FeCo₂Pt₂Pd₃ in P4/nmm, superlattice period 2 + 2; MACE-MPA-0 (machine-learned potential); average volume per atom: 14.1 A^3/atom
GeScBiS₂Te₂ in Imm2, superlattice period 1 + 1; PBEsol; average volume per atom: 27.0 A^3/atom
LuSe₂ in P4/nmm; PBEsol; E_f: -1.49 eV atom⁻¹
Y₃ZrRh₄ in P4/mmm; PBEsol; electronic density of states near the Fermi level (within about 0.4 eV): 0.564 states/eV per atom
Au₂In₂Sb in P3̄m1; PET-MAD-S 1.6 (machine-learned potential); C44: 13.84 GPa; isotropic Poisson ratio (VRH): 0.423; longitudinal sound speed in the polycrystalline material: 2.809 km s⁻¹; polycrystalline shear wave velocity: 1.028 km s⁻¹; Debye temperature derived from elastic moduli: 120.8 K
Pt₂AgGa in P4/mmm; PBEsol; electronic density of states near the Fermi level (within about 0.4 eV): 0.246 states/eV per atom
SiGeS4 in I-4, 1 + 1 superlattice; PET-OMat-S (machine-learned potential); Debye temperature derived from elastic moduli: 278.9 K
ordered Ba₀.₅Sr₀.₅O₂ in C2/m, superlattice period 1 + 1; BEEF-vdW; average volume per atom: 16.1 A^3/atom
Co2PtPdSi2 in P-4m2; PBEsol; electronic density of states near the Fermi level (within about 0.4 eV): 0.644 states/eV per atom
La₂Pt₂CuAuZn₄ in P2₁/m, superlattice period 2 + 2; PET-OMAD-S (machine-learned potential) (remark: doubtful: it relaxed to a cell whose proportions differ from the given one's by over 8%); G_VRH: 14.32 GPa; Hill-averaged Young's modulus: 40.84 GPa; isotropic Poisson ratio (VRH): 0.425; longitudinal sound speed in the polycrystalline material: 3.245 km s⁻¹; polycrystalline shear wave velocity: 1.169 km s⁻¹; Debye temperature derived from elastic moduli: 148.5 K
ordered SnSe₀.₅S₀.₅ in Pm, superlattice period 3 + 3; r²SCAN+rVV10; average volume per atom: 25.6 A^3/atom
PrSCl in P4/nmm; MGGAC; net magnetic moment μ: 0.67 Bohr magnetons per atom
Ag₂PbSe₃ in Cmc2₁; PBEsol; density ρ: 6.539 g/cm³; average nearest-neighbour interatomic distance: 2.595 angstrom; a-axis lattice constant: 12.91 angstrom; unit-cell edge length b: 7.371 angstrom; c: 7.041 angstrom; Se–neighbour distance averaged over the 4 closest atoms: 2.629 angstrom
VMoNi₄ in Pmmn, superlattice period 2 + 2; mBEEF; calculated Eg: 0.00 eV
Ba2CaMgCd2Sb2As2 in Cm; MACE-MPA-0 (machine-learned potential); E_f: -0.78 eV atom⁻¹
TaVNi₆ in Pmm2, superlattice period 1 + 1; PBEsol; electronic density of states near the Fermi level (within about 0.4 eV): 0.759 states/eV per atom
Sr₂Y₂CuAgSeSTe₄ in Cm, superlattice period 2 + 2; MACE-MPA-0 (machine-learned potential); G_VRH: 23.24 GPa; Hill-averaged Young's modulus: 58.28 GPa; isotropic Poisson ratio (VRH): 0.254; longitudinal sound speed in the polycrystalline material: 3.533 km s⁻¹; polycrystalline shear wave velocity: 2.029 km s⁻¹; Debye temperature derived from elastic moduli: 220.7 K
ordered Hf₀.₅Ti₀.₅Ge₂ in Amm2; PBEsol+DMFT; largest long-lived d-shell local moment in the paramagnetic state: 0.068 μB; largest unscreened (instantaneous) d-shell local moment: 1.628 μB; ratio of the quasiparticle effective mass to the band mass: 1.070
Ba₂CuZn₄Ge₃ in P4̄m2; r2SCAN; E_f: -0.36 eV atom⁻¹
ordered Ba₀.₅Sr₀.₅NiS₃ in P6̄m2, superlattice period 1 + 1; LDA (remark: doubtful: it includes the strain energy of another functional's geometry); E_f: -1.03 eV atom⁻¹
CaF2-type PtAl₂; MACE-MPA-0 (machine-learned potential); longitudinal sound speed in the polycrystalline material: 4.586 km s⁻¹; polycrystalline shear wave velocity: 2.160 km s⁻¹; Debye temperature derived from elastic moduli: 279.3 K
AgAuAl₂ in P1̄, superlattice period 2 + 2; LDA; electronic density of states near the Fermi level (within about 0.4 eV): 0.223 states/eV per atom
YS₂ in Immm; HSEsol; E_onset (α = 10 μm⁻¹): 3.765 eV; 589 nm reflectivity: 20.35 %; refractive index at a wavelength of 589 nm: 2.643; k at 589 nm: 0.000; refractive index at a wavelength of 193 nm: 2.249; k at 193 nm: 1.893
ZrSnSi₂O₈ in P2/c, superlattice period 2 + 2; HSE06+BSE; 589 nm reflectivity: 12.03 %; refractive index at a wavelength of 589 nm: 2.062
FePd₂Cu in P4/mmm; v2-sregTM; electronic density of states near the Fermi level (within about 0.4 eV): 0.632 states/eV per atom; spin polarisation in the vicinity of the Fermi level: -47.44 %; largest on-site spin moment: 3.035 μB
ordered Ta₀.₅Nb₀.₅Te₂ in P3m1, superlattice period 4 + 4; rVV10; E_f: -0.31 eV atom⁻¹
TaNbN2 in Pbcm, 2 + 2 superlattice; PET-OMat-S (machine-learned potential); E_f: -1.09 eV atom⁻¹
LiCaCl₃ in R3c; r2SCAN; E_f: -2.45 eV atom⁻¹
La₂Ir₂AlGa₂ in Cm; PBEsol; average volume per atom: 20.1 A^3/atom
VZnCd₂ in P4/mmm; r2SCAN (remark: doubtful: it includes the strain energy of another functional's geometry); E_f: 0.22 eV atom⁻¹
PbSiGe₆C₂ in Pmm2, superlattice period 2 + 2; r2SCAN (remark: doubtful); electronic density of states near the Fermi level (within about 0.4 eV): 0.197 states/eV per atom
CrSCl, isolated sheet, parallel-stacked bilayer, Cl on top of Cl; r²SCAN+rVV10; largest on-site spin moment: 2.919 μB; interlayer binding energy of the bilayer: 0.238 J/m2